Formula	Space group	Theory	Remark	Result
Ru₂CoNi₃	P3m1	PET-OMat-S (machine-learned potential)	-	shear modulus (Hill average) 97.09 GPa; Young's modulus (Hill average) 253.8 GPa; elastic constant C11 370.6 GPa; elastic constant C12 162.8 GPa; elastic constant C13 131.0 GPa; elastic constant C33 381.8 GPa
Sr2TeBr2	R-3m	SevenNet-l3i5+D3(BJ) (machine-learned potential)	-	shear modulus (Hill average) 8.92 GPa; Young's modulus (Hill average) 22.97 GPa; elastic constant C11 39.35 GPa; elastic constant C12 14.01 GPa; elastic constant C13 12.09 GPa; elastic constant C33 19.04 GPa
TiNbGaC	P6̄m2	PET-OMAD-S (machine-learned potential)	-	shear modulus (Hill average) 102.9 GPa; Young's modulus (Hill average) 251.7 GPa; elastic constant C11 280.4 GPa; elastic constant C12 85.06 GPa; elastic constant C13 91.38 GPa; elastic constant C33 264.8 GPa
MoW₅Ir₄Ni₂	Cm	MACE-MPA-0 (machine-learned potential)	-	shear modulus (Hill average) 89.93 GPa; Young's modulus (Hill average) 246.0 GPa; highest zone-centre vibration of the computed cell 170.8 cm⁻¹; energy of mixing from Mo3Ir2Ni and W3Ir2Ni in the P-6m2 structure -1.369 meV/atom; Poisson's ratio (Hill average) 0.368; longitudinal speed of sound in a polycrystal 4.869 km/s
SrNi₄O₈	R3̄m	r2SCAN	doubtful: the cell is unstable against strain in DFT	shear modulus (Hill average) 49.77 GPa; Young's modulus (Hill average) 128.4 GPa; elastic constant C11 253.8 GPa; elastic constant C12 83.04 GPa; elastic constant C13 39.94 GPa; elastic constant C33 137.9 GPa
AgCu	R3̄m	EAM (force field)	-	shear modulus (Hill average) 32.05 GPa; Young's modulus (Hill average) 87.70 GPa; elastic constant C11 160.1 GPa; elastic constant C12 85.87 GPa; elastic constant C13 80.52 GPa; elastic constant C33 186.8 GPa
HgZn4STe4	R3m	PET-OMat-S (machine-learned potential)	-	shear modulus (Hill average) 18.62 GPa; Young's modulus (Hill average) 48.80 GPa; elastic constant C11 69.33 GPa; elastic constant C12 29.97 GPa; elastic constant C13 25.55 GPa; elastic constant C33 85.92 GPa
Mo2Ru3Ni	P-6m2	r2SCAN	doubtful	shear modulus (Hill average) 113.9 GPa; Young's modulus (Hill average) 299.8 GPa; elastic constant C11 427.9 GPa; elastic constant C12 204.4 GPa; elastic constant C13 174.0 GPa; elastic constant C33 478.8 GPa
Ca₂Y₄HfTiP₈	C2/m	PET-OMAD-S (machine-learned potential)	-	shear modulus (Hill average) 58.25 GPa; Young's modulus (Hill average) 142.5 GPa; highest zone-centre vibration of the computed cell 342.9 cm⁻¹; energy of mixing from CaY2HfP4 and CaY2TiP4 in the P2/m structure 1.894 meV/atom; Poisson's ratio (Hill average) 0.223; longitudinal speed of sound in a polycrystal 5.976 km/s
CoPtCu	P4mm	EAM (force field)	-	shear modulus (Hill average) 52.41 GPa; Young's modulus (Hill average) 143.2 GPa; elastic constant C11 266.6 GPa; elastic constant C12 117.7 GPa; elastic constant C13 160.9 GPa; elastic constant C33 198.4 GPa
Sr₄Ca₃Au₂	C2/m	PET-MAD-S 1.6 (machine-learned potential)	-	shear modulus (Hill average) 8.41 GPa; Young's modulus (Hill average) 22.08 GPa; Poisson's ratio (Hill average) 0.312; longitudinal speed of sound in a polycrystal 2.783 km/s; transverse speed of sound in a polycrystal 1.455 km/s; elastic Debye temperature 141.5 K
Mn₃Fe₈Si₅	Pm3̄m	MACE-MPA-0 (machine-learned potential)	-	shear modulus (Hill average) 115.0 GPa; Young's modulus (Hill average) 287.3 GPa; elastic constant C11 296.7 GPa; elastic constant C12 138.5 GPa; elastic constant C44 147.7 GPa; Poisson's ratio (Hill average) 0.250
Co₄Pd₃Pt₂Ni₄	Cm	PET-OMat-S (machine-learned potential)	-	shear modulus (Hill average) 75.88 GPa; Young's modulus (Hill average) 199.1 GPa; highest zone-centre vibration of the computed cell 250.4 cm⁻¹; energy of mixing from Co4Pt5Ni4 and Co4Pd5Ni4 in the I4/m structure 7.367 meV/atom; Poisson's ratio (Hill average) 0.312; longitudinal speed of sound in a polycrystal 4.848 km/s
Mo₂SSe₂Te	Cm	PET-OMAD-S+D3(BJ) (machine-learned potential)	-	shear modulus (Hill average) 42.30 GPa; Young's modulus (Hill average) 105.4 GPa; Poisson's ratio (Hill average) 0.245
ScTa₄Fe₅	P4/mmm	PET-OMat-S (machine-learned potential)	-	shear modulus (Hill average) 67.75 GPa; Young's modulus (Hill average) 180.7 GPa; elastic constant C11 284.8 GPa; elastic constant C12 133.8 GPa; elastic constant C13 133.6 GPa; elastic constant C33 259.2 GPa
RhCo	C2/m	MACE-MPA-0 (machine-learned potential)	-	shear modulus (Hill average) 111.5 GPa; Young's modulus (Hill average) 286.0 GPa; Poisson's ratio (Hill average) 0.283; longitudinal speed of sound in a polycrystal 5.941 km/s; transverse speed of sound in a polycrystal 3.268 km/s; elastic Debye temperature 462.7 K